First-principles data

[DFT (r2SCAN)] Zr4Al2C5 in P-3m1: B0 = 198 GPa
[r²SCAN+rVV10] NaGd2O2 in I4/mmm: volume = 25.3 Å^3/atom
[DFT-PBEsol] Zr4N5H in Cm, (31-2) surface: surface energy γ = 1.35 J/m²
[DFT (r2SCAN)] perovskite SrIrO3, (120) surface: surface energy γ = 1.26 J/m²
[DFT (r2SCAN)] CsCu5AuP2 in P4/mmm: volume = 18.3 Å^3/atom
[DFT-PBEsol] BeAl2C2 in I-42d: volume = 10.0 Å^3/atom
[r²SCAN+rVV10] BSe in P-62c: enthalpy of formation = -0.20 eV per atom
[HSE06, with the vacuum from r²SCAN] RaBa3SrO(O2)4 in I4mm, (001) surface: HSE06 ionisation potential (IP) for the lowest-energy facet = 4.95 eV
[DFT (r2SCAN)] OsPt3Si2 in P-4m2, (110) surface: surface energy γ = 2.10 J/m²
[r²SCAN+rVV10] Rb3Na2CuSb2 in R-3m, (10-11) surface, atoms: as cut: semilocal ionization energy = 1.83 eV, electron affinity (semilocal DFT) = 0.51 eV
[r²SCAN+rVV10] Ba7Ga2Bi in Cmc21: elastic shear modulus = 8 GPa, E = 21 GPa
[DFT-PBEsol] Mg4MnRh6P6 in Im-3m: density ρ = 6.80 g/cc, energy above the lowest-energy combination of other phases = 30 meV/atom, DOS at the Fermi level = 0.34 per eV per atom
[r²SCAN+rVV10] SrHf2N3 in P-3m1: density ρ = 10.23 g/cc, energy above the lowest-energy combination of other phases = -15 meV/atom, cohesive energy = 6.76 eV per atom, DOS at the Fermi level = 0.20 per eV per atom
[optB88-vdW] Sr2C13O2 in P321: density ρ = 2.88 g/cc, energy above the lowest-energy combination of other phases = 97 meV/atom, DOS at the Fermi level = 0.11 per eV per atom
[HSEsol] Li6InSn8Br24 in C2: calculated Eg = 2.35 eV
[r²SCAN+rVV10] Rb2VSe3 in C2/m, (11-2) surface (remark: perhaps lowered by a distortion): surface energy γ = 0.29 J/m²
[DFT (r2SCAN)] Nb2O5 in C2: enthalpy of formation = -2.84 eV per atom; vs experimental value: Nb2O5 (Ta2O5 type): formation enthalpy -2.819 eV/atom (298 K)
[DFT (r2SCAN)] Sc5AgPb3 in P63/mcm: magnetic moment = 0.22 μ_B/atom
[DFT (r2SCAN)] V3C in Cmcm, (041) surface: surface energy γ = 2.92 J/m²
[the study of a defect (r²SCAN, against HSE06's band edges)] Al16P8I13Br11 in P1, Te_I defect: energy of formation of the defect with the Fermi energy at the gap centre, in the growth limit that favours it = 0.73 eV
[DFT (r2SCAN)] Ca2Rh2In in Immm: magnetic moment = 0.00 μ_B/atom
[DFT (r2SCAN)] V3Co4Be7Si in Fm-3m: density ρ = 5.45 g/cc, energy above the lowest-energy combination of other phases = 46 meV/atom, cohesive energy = 4.57 eV per atom, DOS at the Fermi level = 0.43 per eV per atom
[DFT (r2SCAN)] CaTi6C3O6 in P-31m, (0001) surface: WF = 1.05 eV
[DFT (r2SCAN)] Li3Zn4NbS8 in P2, Cu_i defect (remark: may include the filling of a band): single-atom copper binding energy in the host = -0.18 eV